Simulation summary

ωB97M-V//ωB97X-D3(BJ) predicts that the gas-phase dissociation Pt(allyl)2⁻ (rearranged) → Pt(allyl) + allyl⁻ (remark: not checked against measurements; the ion is at best metastable) has a dissociation energy at 0 K of 3.31 eV.
ωB97M-V//ωB97X-D3(BJ) gives the gas-phase dissociation GaMe(OSiH3)⁺ → Ga(OSiH3) + CH3⁺ (remark: not checked against measurements) a dissociation energy at 0 K of 3.85 eV.
ωB97M-V//ωB97X-D3(BJ) gives the gas-phase dissociation Rh(MeCp)(C2H4)2⁺ → Rh(MeCp)(C2H4) + C2H4⁺ (remark: not checked against measurements) a dissociation energy at 0 K of 5.14 eV.
ωB97M-V//ωB97X-D3(BJ) predicts that the gas-phase dissociation InEt3⁻ → InEt2 + C2H5⁻ (remark: not checked against measurements) has a dissociation energy at 0 K of 3.04 eV.
ωB97M-V//ωB97X-D3(BJ) predicts that the gas-phase dissociation SiHMe2Cl⁺ → SiHMe2 + Cl⁺ (remark: not checked against measurements) has a dissociation energy at 0 K of 7.93 eV.
ωB97M-V//ωB97X-D3(BJ) gives the gas-phase dissociation SF4⁺ → SF3 + F⁺ (remark: not checked against measurements) a dissociation energy at 0 K of 9.76 eV.
ωB97M-V//ωB97X-D3(BJ) predicts that the gas-phase dissociation Hthd⁻ → (CH3)3CC(OH)CHCO⁻ (rearranged) + tBu (parent molecule: 2,2,6,6-tetramethyl-3,5-heptanedione (enol)) (remark: not checked against measurements; more diffuse functions might bind the anion more; the ion is at best metastable; a dipole-bound anion wouldn't show in this basis) has a dissociation energy at 0 K of 0.75 eV.
ωB97M-V//ωB97X-D3(BJ) gives OsO⁻ formation by gas-phase elimination of atomic F from OsOF⁻ (remark: not checked against measurements) a dissociation energy at 0 K of 6.05 eV.
ωB97M-V//ωB97X-D3(BJ) gives the gas-phase dissociation CF3CH2CF3⁺ → CF3CH2CF2⁺ + F (parent molecule: 1,1,1,3,3,3-hexafluoropropane) (remark: not checked against measurements) a dissociation energy at 0 K of 0.93 eV.
ωB97M-V//ωB97X-D3(BJ) gives the gas-phase dissociation RhOF2⁻ → RhF2⁻ + O (remark: not checked against measurements) a dissociation energy at 0 K of 3.56 eV.
ωB97M-V//ωB97X-D3(BJ) predicts that the unimolecular decomposition of the free ZrCl₄(CO) cation to Cl + ZrCl₃(CO)⁺ (remark: not checked against measurements) has a dissociation energy at 0 K of 1.18 eV.
ωB97M-V//ωB97X-D3(BJ) gives the gas-phase dissociation GaMe2Ph⁺ → GaMe2⁺ + Ph (remark: not checked against measurements) a dissociation energy at 0 K of 1.13 eV.
ωB97M-V//ωB97X-D3(BJ) predicts that the gas-phase dissociation InBr3(py)⁺ → InBr2(py) + Br⁺ (py: pyridine) (remark: not checked against measurements) has a dissociation energy at 0 K of 6.11 eV.
ωB97M-V//ωB97X-D3(BJ) predicts that the gas-phase dissociation BCl(AsH3)⁻ (rearranged) → B(AsH3)⁻ (as loosely held pieces) + Cl (remark: not checked against measurements) has a dissociation energy at 0 K of 7.36 eV.
ωB97M-V//ωB97X-D3(BJ) predicts that the gas-phase dissociation CH2=CMeCOOMe⁺ → CH3C(CH2)CO2⁺ (as loosely held pieces) + CH3 (parent molecule: methyl methacrylate) (remark: not checked against measurements) has a dissociation energy at 0 K of 3.37 eV.
ωB97M-V//ωB97X-D3(BJ) gives the gas-phase dissociation S(OH)(OiPr)⁻ (rearranged) → S(OH)⁻ + OiPr (remark: not checked against measurements) a dissociation energy at 0 K of 2.41 eV.